## TiSi₂ (titanium disilicide) (Fddd, no. 70), Au at the Ti position (Au(Ti))
RPBE on r2SCAN geometries results
remark: not checked against measurements
Au impurity formation energy, referenced to bulk Au and bulk Ti: 2.94 eV